First-principles data

Compound, Space group, Method, Result
monoclinic Fe2F5·2H2O, C2/c, r2SCAN+U, number of electrons in occupied 2p states per F atom 5.7; occupied F 2p band center relative to the valence band maximum -5.30 eV
orthorhombic BaMgPtZn2, Imm2, DFT (r2SCAN), number of electrons in occupied 5p states per Ba atom 6.0; occupied Ba 5p band centre relative to E_F -13.57 eV; number of electrons in occupied 5d states per Pt atom 9.5; occupied Pt 5d band centre relative to E_F -3.08 eV; number of electrons in occupied 3d states per Zn atom 10; occupied Zn 3d band centre relative to E_F -7.38 eV